rhombohedral SrAsH (R3m), under biaxial strain of +1.5% in the (0001) plane, other dimensions fixed | DFT-HSE06 | calculated smallest direct gap: 2.352 eV | hole mass (harmonic mean over directions): 0.276 m_e | median energy of the optical transitions: 5.274 eV | energy relative to the unstrained cell: 2.567 meV/atom | mean in-plane stress, positive in tension: 1.271 GPa
orthorhombic AlLiSe2 (Aem2) | WC | electron effective mass: 0.29 electron masses
trigonal Pb2Sn4STe5 (P3m1), +3% axial strain in the [11-20] direction | MACE-MPA-0 (machine-learned potential) | energy relative to the unstrained cell: 2.475 meV/atom | uniaxial stress, positive in tension: 1.109 GPa
tetragonal Li2GeI4 (I4/mmm) | rev-vdW-DF2 (remark: without LO-TO splitting) | highest zone-center phonon: 348 cm⁻¹
hexagonal Co7Rh (P-6m2), (11-20) plane strained biaxially by +2.4% | DFT-HSE06 | magnetic moment: 1.80 μB per atom
AgAu (Pmma) | AM05 | density of states within about 0.2 eV of the Fermi level: 0.289 states/eV per atom | mean Fermi velocity: 10.94 10⁵ m/s
tetragonal TiAlNaSe4 (I-4) | SCAN (remark: doubtful) | hole mass (harmonic mean over directions): 1.746 m_e
A15 Nb3Sn (Pm-3n), +3% biaxial strain in the (001) plane, other dimensions held | WC | density of states within about 0.2 eV of the Fermi level: 1.387 states/eV per atom